Calculated properties

tetragonal Al2PtMn [P4/mmm] was studied in r2SCAN (remark: the magnetic order is undecided), where its largest atomic moment equals 2.96 μB, its magnetisation equals 0.00 T, its size of the spin polarisation at Fermi level equals 0.00 % and its lead of parallel spins over the best other order equals -1 meV per magnetic atom. monoclinic AgNiCa2 [C2/m] was studied in r2SCAN, where its volume equals 25.6 Å³ per atom. monoclinic LiSbSe2 [C2/c] was studied in r2SCAN+rVV10, where its volume equals 23.5 Å³ per atom. Within r2SCAN+U, monoclinic CoZn2F6 [C2] is found to have a calculated band gap of 3.40 eV. La2PdIrO6 [Pbca] was studied in r2SCAN, where its volume equals 14.0 Å³ per atom. monoclinic HfNi2O5 [P2_1/c] was studied in r2SCAN+U, where its formation energy equals -2.00 eV per atom. In experiments on Ge2Sb2Te5 (P-3m1), the formation enthalpy is -96.16 kJ/mol (layered tetradymite-like, 298 K, silver-saturated, extrapolated from 455-505 K, EMF of galvanic cells). Within r2SCAN+D4, hexagonal GST is found to have a formation energy of -0.07 eV per atom. Within r2SCAN+U, the monoclinic NiCuLa2O5(1 1 0) surface [C2/c] (remark: may be polar) is found to have a surface energy of 1.23 J/m². orthorhombic HfYGe2N5 [Pmc2_1] was studied in r2SCAN, where its density equals 6.90 g/cm³, its energy above competing phases equals 110 meV/atom and its cohesive energy equals 5.59 eV/atom. Within r2SCAN+rVV10, orthorhombic Al2Co2S5 [Pmc2_1] is found to have a formation energy of -0.91 eV per atom. Within r2SCAN, the rhombohedral Li3Be2PO4F4(3-1-21) surface [R3] is found to have a surface energy of 0.90 J/m². Within r2SCAN+U, cubic MoSc3O6 [Ia-3] is found to have a bulk modulus of 187 GPa. the CsCl-type TcTi(2 2 1) surface was studied in r2SCAN, where its work function equals 4.04 eV. Within r2SCAN linear response, cubic Fe5NaO8 [P4_332] is found to have a Curie-Weiss temperature by linear response of -1257 K. orthorhombic MoMnN [Pmn2_1] was studied in r2SCAN, where its volume equals 11.5 Å³ per atom. rhombohedral molybdenum(V) sulfide (Mo2S5) [R-3m] was studied in r2SCAN+rVV10 (remark: the magnetic order is undecided), where its largest atomic moment equals 0.15 μB, its magnetisation equals 0.02 T, its size of the spin polarisation at Fermi level equals 40 % and its lead of parallel spins over the best other order equals 4 meV per magnetic atom.